DFT results

PdRuSi4(11-20) (space group No. 166), 4.0 Å thin film; PBEsol (remark: doubtful); E_vac − EF 4.8 eV
hcp rhodium(0001) (space group No. 194), 10.8 Å thin film; rSCAN; E_vac − EF 5.3 eV; vs experiment: Rh (Fm-3m): work function = 4.98 eV (thermionic emission)
ordered Mo0.75W0.25Si2(010) (space group No. 71), 3.9 Å thin film; PBEsol; E_vac − EF 4.5 eV
Os2Hf Laves phase(10-10), 13.5 Å thin film; PBEsol; E_vac − EF 3.8 eV
CsCl-type RuZr(110), 4.6 Å thin film; r2SCAN; E_vac − EF 4.1 eV
NbSbF(11-20) (space group No. 160), 7.6 Å thin film; PBEsol; E_vac − EF 4.8 eV
NiPdGe2(100) (space group No. 31), 7.0 Å thin film; PBE; E_vac − EF 4.4 eV
3R-niobium disulfide, 2D form, 1 layer thick; r²SCAN+rVV10; E_vac − EF 6.2 eV